Simulation summary

| Compound | Symmetry | Method | Shear modulus [GPa] | Young's modulus [GPa] |
|---|---|---|---|---|
| MgScZrN3 | Imm2 | r2SCAN | 151 | 363 |